Computed values

When GaTaO4 in Cmmm is calculated with HSE06, the ΘD (elastic) is 557.4 K.
We ran r²SCAN on Ca2Ag2AlSn3 in Cm (P = 0.5 GPa) and found that its ΘD (elastic) is 212.6 K.